Task: estimate the RPBE result for Ru impurity at the fcc Rh Σ9 (114)[1$\bar{1}$0] symmetric tilt GB (0.82 solutes per nm² of boundary) (remark: the same calculation in r2SCAN missed its lab check).
Answer: minimum segregation energy over all sites, relative to the most stable bulk Rh site (negative if bound) -0.04 eV